Calculations on CuZnTe2 (R3m, #160) with r²SCAN+rVV10 yield a nearest neighbours (Cu–Te) of 2.54 Å and a nearest neighbours (Zn–Te) of 2.60 Å.